Simulation summary

At the r²SCAN level, Fe₄ZrSc in F4̄3m, #216 shows a largest atomic moment of 2.51 μB, a magnetisation of 0.92 T, a size of the spin polarisation at Fermi level of 19 % and a lead of parallel spins over the best other order of 177 meV per magnetic atom.

According to r²SCAN, SnAlCr₂Ti₄ in P4̄m2, #115 has a shear modulus of 59 GPa and a Young's modulus of 149 GPa.

According to r²SCAN, a (101̄7)-oriented surface of zeta-Ta₄C₃ has a surface energy of 2.16 J/m².

At the r²SCAN level, a (210)-oriented surface of cadmium telluride in Pbca, #61 shows a surface energy of 0.22 J/m².

At the r²SCAN level, PtCoMn in Cm, #8 shows a density of 12.06 g/cm³, an energy above competing phases of 294 meV/atom, a cohesive energy of 4.76 eV/atom and a states at Fermi level of 0.51 per eV per atom.

According to r2SCAN+rVV10, Fe2P-type dimanganese phosphide has a density of 6.36 g/cm³, a cohesive energy of 4.06 eV/atom and a states at Fermi level of 0.515 per eV per atom. In experiments on it, the density is 6.333 g/cm³ (X-ray).

At the r2SCAN+rVV10 level, MnKSb in P4/nmm, #129 shows a net moment of 0.00 μB per atom.

At the r²SCAN level, the (10-11) surface of KFeO2 in R3 shows a surface energy of 0.59 J/m².

According to r²SCAN, NbV4Ga3 in Cmmm has an energy of formation of -0.21 eV per atom.

According to r2SCAN+U, IrNi₃O₅ in P1̄, #2 (remark: the magnetic order is undecided) has a largest atomic moment of 1.67 μB and a magnetisation of 0.00 T.

At the HSE level, FeYSiO₅ in C2/c, #15 shows a theoretical least direct gap of 3.41 eV.

According to r²SCAN, Mn₂NF in Cmmm, #65 has a density of 5.05 g/cm³, an energy above competing phases of 114 meV/atom, a cohesive energy of 4.37 eV/atom and a states at Fermi level of 0.25 per eV per atom.

According to r²SCAN, a (100)-oriented surface of Al₂₀Mo₂La in Fd3̄m, #227 has a surface energy of 1.11 J/m².

At the r²SCAN level, the (01-18) surface of Ti4Mo2Fe7 in R-3m shows a surface energy of 2.65 J/m².

According to r²SCAN, MoMg₃N₄ in C2/m, #12 has a volume of 12.0 Å³ per atom.

According to r²SCAN, Nb₂FeNiLaCa₂SrO₁₂ in Cc, #9 has a largest atomic moment of 3.75 μB, a magnetisation of 0.00 T and a lead of parallel spins over the best other order of -117 meV per magnetic atom.